When the S–Si complex (S_N–Si_Al) in w-AlN (most favourable atomic arrangement for each defect charge) is calculated with DD-r²SCAN (remark: the pair may not be bound; not checked against measurements), the lowest principal value of the elastic dipole (positive if it expands the crystal) (charge +2, Fermi level at the valence band top) is 5.9 eV, the middle principal value of the elastic dipole (positive if it expands the crystal) (charge +2, Fermi level at the valence band top) is 8.0 eV and the highest principal value of the elastic dipole (positive if it expands the crystal) (charge +2, Fermi level at the valence band top) is 23.7 eV. When W on a lattice site in cubic diamond (C) (spin state with total moment 0 μB for defect charge +2 and 1 μB for defect charge +1) is calculated with r2SCAN (remark: one charge would lose its carrier to a band), the mass-weighted displacement ΔQ between the charge states (+2/+1) is 7.15 amu^½ Å and the largest displacement of an atom between the charge states (+2/+1) is 0.50 Å.